First-principles data

Crystal, Symmetry, Case, Theory, Remark, Result
beryllium zinc oxide Be3ZnO4, -, "(010) film, around 10 Å in thickness, indices relative to the ordered structure's axes, outermost O exchanged for Se", GGA-PBEsol, doubtful, work function φ 5.0 eV
intermetallic SrLa, -, "(11-20) film, approx. thickness 12 Å, Na instead of the outermost Sr", revPBE, -, density of states N(E) averaged over approximately E_F ± 0.2 eV 1.586 states/eV per atom
magnesium zinc oxide MgZn2O3, "Imm2, No. 44", "(010) surface plane, 14.5 Å slab", MACE-MPA-0+D3(BJ) (machine-learned potential), -, specific surface energy 1.3 J m⁻²
P2Pd3S8, "P-3m1, No. 164", "Sb-for-P substitution, 1-in-4 replacement", MACE-MPA-0+D3(BJ) (machine-learned potential), -, substitutional energy 1.1 eV